DFT results

At the r2SCAN level, the TaVW(0 3 1) surface (Imma) shows a surface energy of 3.52 J/m².